First-principles data

| compound | symmetry | functional | remark | formation enthalpy [eV/atom] |
|---|---|---|---|---|
| Sr2Ba2Mg2P2BiSb | Cm, #8 | vdW-DF3-opt1 | doubtful: it includes the strain energy of another functional's geometry | -1.00 |
| CrNi6Sb | P4/mmm, #123 | r²SCAN-L | doubtful: it includes the strain energy of another functional's geometry | -0.03 |
| C20H10N4Se2 | P-1, #2 | HSE06+D3(BJ) | doubtful: it includes the strain energy of another functional's geometry | 0.13 |
| Sn5STe4 | C2/m | optPBE-vdW | doubtful: it includes the strain energy of another functional's geometry | -0.34 |